Computed values

compound  space group  case  theory  remark  formation energy from the elements [eV/atom]
Cl4NaOTa  C2/m  two-dimensional (2D) nanosheet, 1 layer  MACE-MPA-0+D3(BJ) (machine-learned potential)  -  -1.91
FePb  P6/mmm  -  PBEsol  -  0.33
Cr3HfN2Zn2  Cm  -  PBEsol  -  -0.45
AlCo2Sc  Pm-3m  -  r2SCAN  -  -0.38
ordered PbSnSe0.5Te1.5  C2/m  -  r2SCAN+rVV10+SOC  doubtful: it includes the strain energy of another functional's geometry  -0.36
Cr2FeSe4  C2/m  -  HSE06  doubtful: it includes the strain energy of another functional's geometry  -0.81
IrNiSrZn  R3m  -  r2SCAN  -  -0.27
Sc4SbBi3  P2/c  -  HSE06  -  -0.94